DFT results

[r²SCAN] palladium silicide (Pd2Si) (P-62m, #189), La solute, rich limits set by the pure elements or spontaneous vacancies, ignoring other compounds (remark: this method missed its lab check; this route is in doubt): equilibrium activation energy of diffusion by Pd vacancies, from its most stable site (Pd-rich) = 4.00 eV, equilibrium activation energy of diffusion by Pd vacancies, from its most stable site (Si-rich) = 1.30 eV